Calculated properties

According to r2SCAN, the rearranged defect that replaces one Cu with Cl in Cu2Al3 [P-3m1] has a distance from the Cl defect atom to the nearest Cu site of the perfect lattice of 1.35 Å.